First-principles data

O at the (221)[1-10] Σ9 STGB of fcc Rh, interstitial, 1.15 solute atoms per nm² by r2SCAN + Landauer transport (remark: this method missed its lab check on pure metals' clean boundaries; may not be converged) => added area-specific resistance vs. the undoped boundary 0.030 fΩ m², RA product 0.434 fΩ m², mean electron reflectivity 49.5 %, G/A (Landauer) 1.139 ×10¹⁵ S/m²